{"compound": "tantalum at the [11̄0] tilt Σ3 (111) symmetric coincidence-site-lattice grain boundary in BCC Mo", "system": "A = 0.69 nm² per solute", "method": "r2SCAN meta-GGA", "remark": "this method missed its lab check", "segregation energy at the preferred site with respect to the substitutional position in bulk Mo (negative = exothermic) [eV]": 0.02}